1. Cu2CrSe4 (space group I-42m): r2SCAN+rVV10 shifted to the HSE06 gap calculated E_onset − Eg 0.29 eV, absorption threshold for vertical transitions at α = 10 μm⁻¹ 1.50 eV, optical absorption coefficient for vertical transitions at a wavelength of 589 nm 38 per μm, photovoltaic efficiency limit of a 0.5 μm film from direct optical transitions 22.2 %
2. Na4PtSc3O8 (space group C2/m): r2SCAN shifted to the HSE06 gap calculated E_onset − Eg 0.06 eV, absorption threshold for vertical transitions at α = 10 μm⁻¹ 2.55 eV, optical absorption coefficient for vertical transitions at a wavelength of 589 nm 0.00 per μm, photovoltaic efficiency limit of a 0.5 μm film from direct optical transitions 7.6 %